Calculated properties

We ran HSE06 ΔSCF on r2SCAN+rVV10 geometries on a surface Zn atom (bonded to 3 F and O, and to O of the adsorbate; 1.2 Å below the adsorbate-free surface's top heavy atom) beside intact adsorbed HCOOH on wurtzite ZnO(10-10) fluorinated to 11.9 F/nm² (coverage 0.75 × 10¹⁴ cm⁻²) (remark: its lab check passed, but had no case like this; the surface is metastable, as it has a lower form; at best metastable, as a reacted form is lower) and found that its zinc 2p3/2 core-electron binding energy shift (ΔCEBE) from the same level in the substrate is 0.47 eV.